Formula, Symmetry, System, Theory, Remark, Result
ordered ZnSe0.25S0.75, P-43m, "point defect H_{i}, atomically ordered alloy", hybrid DFT (HSE06), a lower state may be missing, most positive stable charge state 1 e; lowest stable charge state q -1 e
rhombohedral YOF, R-3m, point defect Fe_{Y}, hybrid DFT (HSE06), a charge may not be stable; the carriers may be the host's own; this method missed its lab check, most positive stable charge state 3 e
ordered Mg0.125Zn0.875Se, F-43m, "point defect Cr_{i}, atomically ordered alloy", r2SCAN with HSE06 band edges, a lower state may be missing; a further charge may be stable, most positive stable charge state 2 e; lowest stable charge state q 0.00 e
YAl3N4, Cm, "point defect Mn_{Al}, ordered compound, not a random alloy, Wyckoff site 2a, 4 × N at d_avg = 1.95 Å", r2SCAN with HSE06 band edges, a further charge may be stable; this method missed its lab check, most positive stable charge state 3 e; lowest stable charge state q -1 e
trigonal LiNbO3, -, point defect Ar_{i}, DD-RSH-CAM, the carriers may be the host's own; a lower state may be missing; the guest may have taken a host atom's site; a further charge may be stable; this method missed its lab check, most positive stable charge state 4 e; lowest stable charge state q 0.00 e
MgZnO2, Pmc21, "Zr on Zn's site, an ordered alloy", r2SCAN with HSE06 band edges, a further charge may be stable, most positive stable charge state 2 e; lowest stable charge state q 1 e
gamma-InSe, R3m, point defect Fe_{i}, hybrid DFT (HSE06), a lower state may be missing; a further charge may be stable; this method missed its lab check, most positive stable charge state 2 e; lowest stable charge state q 0.00 e
ordered AlSb0.75As0.25, P-43m, "point defect O_{Sb}, atomically ordered alloy", r2SCAN+rVV10 with HSE06 band edges, this method missed its lab check, most positive stable charge state 1 e; lowest stable charge state q -1 e
ordered GeSe0.25S0.75, P-1, "point defect Li_{Ge}, ordered compound, not a random alloy, Wyckoff site 2i, 3 × S at d_avg = 2.44 Å", r2SCAN+rVV10 with HSE06 band edges, this method missed its lab check, most positive stable charge state 0.00 e; lowest stable charge state q -1 e
ordered PbZr0.5Ti0.5O3, R3m, point defect Mn_{Zr}, hybrid DFT (HSE06), a charge may not be stable; a further charge may be stable; this method missed its lab check, most positive stable charge state 3 e
Al7BN8, Cm, "point defect Be_{Al}, ordered alloy, Wyckoff position 4b, coordinated by 4 N at an average distance of 1.90 Å", DD-RSH-CAM, this method missed its lab check, most positive stable charge state 3 e; lowest stable charge state q -1 e
Mg3CdTe4, P-43m, "vanadium (V, which isn't a vacancy) on Cd's site, an ordered alloy", DD-RSH-CAM, this method missed its lab check, most positive stable charge state 1 e; lowest stable charge state q 0.00 e
tellurobismuthite (Bi2Te3), -, point defect Mn_{i}, r2SCAN+rVV10 with HSE06 band edges, a lower state may be missing; a further charge may be stable; this method missed its lab check, most positive stable charge state 2 e; lowest stable charge state q 1 e
cubic CaF2, -, point defect Be_{Ca}, r2SCAN with HSE06 band edges, a further charge may be stable, most positive stable charge state 0.00 e; lowest stable charge state q -2 e
α-TeO2, P41212, interstitial Pd, hybrid DFT (HSE06), a lower state may be missing; a charge may not be stable; a further charge may be stable; this method missed its lab check, most positive stable charge state 4 e
ordered Mg0.25Zn0.75Se, P-43m, "point defect P_{i}, atomically ordered alloy", DD-RSH-CAM, a lower state may be missing; the guest may have taken a host atom's site; this method missed its lab check, most positive stable charge state 3 e
alpha-AlF3, R-3c, Ca on Al's site, hybrid DFT (HSE06), the carriers may be the host's own; a charge may not be stable; a further charge may be stable; not checked against measurements, most positive stable charge state 1 e
wurtzite BeO, P6_3mc, point defect Br_{O}, hybrid DFT (HSE06), a further charge may be stable; this method missed its lab check, most positive stable charge state 1 e; lowest stable charge state q -1 e
2% biaxially tensile-strained free-standing ML 2H-MoS2 containing one F_S defect, -, -, dielectric-dependent range-separated hybrid r2SCAN, a charge is only barely stable, maximum stable charge state 1 e; minimum stable defect charge q_min -1 e
ordered In0.25Al0.75As, P-43m, "point defect Ti_{In}, atomically ordered alloy", DD-RSH-CAM, this method missed its lab check, most positive stable charge state 1 e; lowest stable charge state q -1 e
rocksalt PbSe, Fm-3m, point defect Cu_{Pb}, DD-RSH-CAM, this method missed its lab check, most positive stable charge state 0.00 e; lowest stable charge state q -1 e
ordered Sc0.125Al0.875N, Cm, "point defect Nb_{Sc}, atomically ordered alloy", r2SCAN with HSE06 band edges, -, most positive stable charge state 2 e; lowest stable charge state q -1 e
ordered Hf0.5Zr0.5O2, P2_1, "point defect Er_{Hf}, atomically ordered alloy", r2SCAN with HSE06 band edges, this method missed its lab check, most positive stable charge state 1 e; lowest stable charge state q -1 e
ordered Ga0.25Al0.75P, P-43m, "point defect Sn_{Ga}, atomically ordered alloy", hybrid DFT (HSE06), this method missed its lab check, most positive stable charge state 1 e; lowest stable charge state q 0.00 e